DFT results

Within RPBE at r2SCAN's lattice, interstitial O in zinc-blende GaAs (F-43m) (charge 0, C1 symmetry) is found to have a bond length r(O–As) at the defect centre (64-site cell, one-point Brillouin-zone sampling) of 1.793 Å.